First-principles data

product complex of the gas-phase ligand exchange WOF4 + Al(N(CH3)2)3 → WO(N(CH3)2)F3 + Al(N(CH3)2)2F, spin singlet by ωB97X-D3(BJ) → W–F distance (bond broken in the reaction) 4.14 angstrom, Mayer bond order of the W–F bond broken in the reaction 0.00, Al–N distance (bond broken in the reaction) 1.95 angstrom, Mayer bond order of the Al–N bond broken in the reaction 0.61, W–N distance (bond formed in the reaction) 2.14 angstrom, Mayer bond order (MBO) of the W–N bond created during the reaction 0.70